Computed values

HfZrO4 (space group Pc), N on O's site next to Y on Hf's site, polar orthorhombic phase, Hf and Zr in alternate (001) planes, charge 0, on the O site with 2 Zr at 2.04 to 2.16 Å and 1 Hf at 2.13 Å, atom: N with 1 O at 1.54 Å, 2 Zr at 2.14 to 2.15 Å, 1 Y at 2.40 Å and 1 Hf at 2.84 Å, part of the defect / r²SCAN / Bader charge of N (ground state) -0.99 e
α-beryllium monoxide, erbium on the beryllium site / HSE06 (remark: the host's gap may be too narrow; this method missed its lab check; 4f levels left out) / transition level above valence band (0/-1) 8.12 eV / transition level below conduction band (0/-1) 1.45 eV
clean α-Al2O3(0001) slab, N atom (bonded to H, and to O and Al of the surface; donating an H bond to O) of intact adsorbed NH, surface coverage 0.73 nm⁻² / HSE06 ΔSCF on r2SCAN+rVV10 geometries (remark: less sure, as electrons probably drifted into a level that the hole pulls down) / core-level N 1s binding energy (from the vacuum level of the adsorbate-free surface, calibrated to one measured line) 403.86 eV
gas-phase reaction HfCpH3 → HfCpH2 + H / PBE0-D3(BJ) (remark: not checked against measurements) / reaction entropy at 298 K and 1 bar 117 J/(mol K)
Si(111):H with one H on every top-layer Si atom, plus 3.5 adsorbed H per nm², in-plane supercell area: 1.15 nm2 / r2SCAN+rVV10 (remark: a rebuilt layer, which a real surface needn't reach) / mean Bader charge before the modification (lifted surface Si bonded to 1 H of the added atoms) 0.67 e / mean Bader charge after the modification (lifted surface Si bonded to 1 H of the added atoms) 2.07 e
InGaZnO4 (space group P2/m), N on O's site next to a vacancy of Zn, with its cations ordered, on the O site with 3 In + 1 Zn neighbours at a mean 2.12 Å, and after taking an electron on the O site with 2 Ga + 2 Zn neighbours at a mean 1.99 Å, net spin 0 μB at charge +3 and 1 μB at charge +2 / DD-r2SCAN (remark: it has rearranged away from the named sites; the same atoms are lower as another defect; an unsure charge correction; such values missed their lab check) / vertical emission energy if radiative (electron capture at charge +3) 0.20 eV / vertical photoionization energy (electron release from charge +2) 3.49 eV / vertical emission energy if radiative (hole capture at charge +2) 0.60 eV / vertical photoionization energy (hole release from charge +3) 3.88 eV
amorphous In-Zn oxide (In:Zn = 5:1), O atom (bonded to 3 In and 1 Zn; 2.17 Å from the defect) at an O vacancy holding two H (charge +2; as one H on metal and a hydroxyl; the missing O was bonded to 3 In; nearest metals In at 2.0 Å, In at 2.1 Å, In at 2.3 Å, Zn at 3.4 Å and In at 3.6 Å) / LAK on r2SCAN geometries (remark: such values missed their lab check; a learned potential made the glass) / quadrupole coupling C_Q of ¹⁷O 1.94 MHz
TiB2 (space group P6/mmm), dissolved Nb, rich limits set by the pure elements or spontaneous vacancies, ignoring other compounds / r²SCAN (remark: this method missed its lab check; may not be converged with the cell's size; this route is in doubt) / equilibrium activation energy of diffusion by Ti vacancies, from its most stable site (Ti-rich) 12.26 eV / equilibrium activation energy of diffusion by Ti vacancies, from its most stable site (B-rich) 8.90 eV